Computed values

LAK on r²SCAN geometries gives an In atom (neighbours O at 2.09, 2.12, 2.22 and 2.32 Å; H at 2.13 Å; nearest metal Zn at 3.00 Å; 2.13 Å from the defect) with the most spin in its sphere at an O vacancy holding one H (charge 0; as H on metal; the missing O was bonded to 1 In and 2 Ga; nearest metals Ga at 1.7 Å, In at 2.3 Å, Ga at 2.5 Å, Ga at 3.5 Å and Zn at 3.6 Å) in low-density amorphous InGaZnO4 (5.53 g/cm³) (remark: a learned potential made the glass; it may ionize in a larger cell; this form is never the stable one in HSE06) a s-channel spin population in the atom's projector augmented-wave sphere of 0.115 electrons, a l = 1 projected spin population in the atom's PAW augmentation sphere of 0.065 electrons and a d-orbital spin population in the atom's PAW sphere of 0.004 electrons.